{"compound": "NH(a) + O(a) → OH(a) + N(a) on Mo(111)", "method": "optB88-vdW//rev-vdW-DF2", "remark": "the same calculation in rev-vdW-DF2 missed its lab check", "activation barrier with respect to the separately adsorbed reactants [eV]": 0.60}
{"compound": "reaction Rh(EtCp)(chd)* + O* → Rh(chd)* + cyclo[C(CH2CH3)(O)CHCHCHCH]* on Rh(211)", "system": "chd: 1,3-cyclohexadiene", "method": "RPBE//rev-vdW-DF2", "remark": "a much lower path may exist; only an estimate, as no saddle converged", "activation barrier with respect to the separately adsorbed reactants [eV]": 2.10}
{"compound": "surface reaction CH3CNC(ads) + O(ads) → CH2CNC(ads) + OH(ads) on Ru(10-15)", "method": "optB88-vdW//rev-vdW-DF2", "remark": "the same calculation in rev-vdW-DF2 missed its lab check", "activation barrier with respect to the separately adsorbed reactants [eV]": 1.66}
{"compound": "reaction step from Ir(CO)3* and AlH3Cl* to IrH(CO)3* and AlH2Cl* on the Ir(111) facet", "method": "RPBE//rev-vdW-DF2", "remark": "a bond is so stretched that an adsorbate may be little more than its pieces; an earlier saddle may be higher", "activation barrier with respect to the separately adsorbed reactants [eV]": 0.45}